an O vacancy near the interface of orthorhombic Hf0.5Zr0.5O2(100) on amorphous SiO2, 0.7 Å into the orthorhombic Hf0.5Zr0.5O2 from interface 1 by TASK (remark: one site in one model; a metastable level in HSE06; the defect moves or rebonds away from this site; the same calculation in HSE06 missed its lab check) -> trap level E$_{t}$(+2/+1) referenced to E$_{V}$ of orthorhombic Hf$_{0.5}$Zr$_{0.5}$O$_{2}$ 4.44 eV
elementary step chd* → cyclo[CH$_{2}$CHCHCHCHCH]* + H* on Mo(110) with coadsorbed CO at 10.7 per nm², 1.12 nm² cell, chd: 1,3-cyclohexadiene by optB88-vdW//rev-vdW-DF2 (remark: the same calculation in rev-vdW-DF2 missed its lab check on clean surfaces' barriers) -> E$_{TS}$ − E$_{IS}$, with the adsorbed reactant as initial state 1.14 eV
interstitial O near the interface of amorphous HfO2 on monolayer WS2, 0.1 Å into the monolayer WS2 from interface 1, bonded to 1 S at charge 0, bonded to 1 H + 1 Hf at charge -2 by HSE06+D3(BJ) (remark: one site in one model) -> net spin polarization N↑ − N↓ in charge state -1 1 μB, closest-neighbor bond length of the O atom, to S, charge state -1 1.557 Å, IAO partial charge on O (charge state -1) -0.89 e, maximum on-site spin moment from Hirshfeld partitioning, on W, charge state -1 0.14 μB
amorphous ternary oxide containing gallium and zinc in a mole ratio of 1 to 2, O atom (neighbours Ga at 1.88 Å (which has 4 O), Ga at 1.88 Å (4 O), Zn at 2.04 Å (3 O); 3.13 Å from the defect) at an O vacancy with one H 2.4 Å away (charge -1; as H on metal; the missing O was bonded to 1 Ga and 3 Zn; the metals nearest to the vacant site are Zn at 1.6 Å, Ga at 1.8 Å, Zn at 2.0 Å, Zn at 2.5 Å and Zn at 3.5 Å) by r²SCAN (remark: such values missed their lab check; a learned potential made the glass; metals trap two of the electrons, and in HSE06 such forms are almost never as stable as charge +1) -> ¹⁷O quadrupole coupling constant (C_Q) 4.59 MHz, quadrupolar asymmetry 0.60